SrHfGe2O7 in C2; DFT (r2SCAN); mean onsite force constant of the strontium atoms 143 N/m; mean onsite force constant of the hafnium atoms 381 N/m; mean onsite force constant of the germanium atoms 582 N/m; mean onsite force constant of the oxygen atoms 258 N/m
InGeS3 in P-31m; r2SCAN+rVV10; mean onsite force constant of the indium atoms 110 N/m; mean onsite force constant of the germanium atoms 272 N/m; mean onsite force constant of the sulfur atoms 130 N/m
Ba2HoRuO6 in Fm-3m; DFT (r2SCAN); mean onsite force constant of the barium atoms 88 N/m; mean onsite force constant of the holmium atoms 261 N/m; mean onsite force constant of the ruthenium atoms 555 N/m; mean onsite force constant of the oxygen atoms 169 N/m
GaO in Immm; DFT (r2SCAN); mean onsite force constant of the gallium atoms 229 N/m; mean onsite force constant of the oxygen atoms 204 N/m
AuSb2H4F16 in P-1; r2SCAN+rVV10; mean onsite force constant of the gold atoms 227 N/m; mean onsite force constant of the antimony atoms 803 N/m; mean onsite force constant of the hydrogen atoms 188 N/m; mean onsite force constant of the fluorine atoms 188 N/m
MoSbOF9 in P21/c; r2SCAN+rVV10; mean onsite force constant of the molybdenum atoms 955 N/m; mean onsite force constant of the antimony atoms 806 N/m; mean onsite force constant of the oxygen atoms 360 N/m; mean onsite force constant of the fluorine atoms 178 N/m
SrMnF5 in C2/c; r2SCAN+U; mean onsite force constant of the strontium atoms 129 N/m; mean onsite force constant of the manganese atoms 419 N/m; mean onsite force constant of the fluorine atoms 111 N/m
BaCaSi in Pnma; DFT (r2SCAN); mean onsite force constant of the barium atoms 45 N/m; mean onsite force constant of the calcium atoms 62 N/m; mean onsite force constant of the silicon atoms 60 N/m
Sn3O4 in P21/c; r2SCAN+rVV10; mean onsite force constant of the tin atoms 271 N/m; mean onsite force constant of the oxygen atoms 208 N/m
VAu4 in I4/m; DFT (r2SCAN); mean onsite force constant of the vanadium atoms 96 N/m; mean onsite force constant of the gold atoms 110 N/m
Sr3GaP3 in Cmce; r2SCAN+rVV10; mean onsite force constant of the strontium atoms 73 N/m; mean onsite force constant of the gallium atoms 152 N/m; mean onsite force constant of the phosphorus atoms 101 N/m
α-UO2(OH)2; r2SCAN+rVV10; mean onsite force constant of the uranium atoms 730 N/m; mean onsite force constant of the oxygen atoms 311 N/m; mean onsite force constant of the hydrogen atoms 253 N/m